Computed values

CoO8Cl2, nanosheet by r2SCAN → electron affinity 5.86 eV
alpha-ThCl4(100) surface, film 12.9 angstroms in thickness by HSE06 → electron affinity 3.64 eV
HfZrSnSe6 [#146], nanosheet, 1 ML by r2SCAN+D3(BJ) → electron affinity 5.68 eV
HfTi2SiO8(010) surface [#44], film 9.7 angstroms in thickness by PBEsol → electron affinity 5.78 eV